Calculations on the aqueous PAA + HF oxidation of the Ge–Si bond of Ge(SiH3)2(OH)–SiH3, a SiGe cluster model (1 mol dm⁻³ preassociated etchant, 3 further water molecules treated explicitly, oxidation in one elementary step) with LC-ωPBE-D3(BJ)/SMD//B3LYP-D4 (remark: this method missed its lab check) yield a Gibbs energy of the reactant complex relative to the separated reactants (25 °C) of 17.5 kJ/mol, a Gibbs energy of the transition state relative to the separated reactants (Ge-O forms, Si-O forms, Ge-Si breaks, O-O breaks and H transfer, 25 °C) of 88.0 kJ/mol and a Gibbs energy of the product complex relative to the separated reactants (25 °C) of -427.9 kJ/mol.